DFT results

Formula; Case; Method; min. Mg-C distance (centre to ligand) [Å]; max. central atom-ligand distance d(Mg-C) [Å]; Distance between the magnesium and nitrogen atoms [Å]; Angle subtended at Mg by the centres of the cyclopentadienyl rings [deg]; Smallest Cp–Mg–N bond angle [deg]; Widest Cp-Mg-N bond angle [deg]
gaseous MgCp2(NH3); name: amminebis(cyclopentadienyl)magnesium; ωB97X-D3(BJ); 2.358; 2.533; 2.201; 147; 105; 108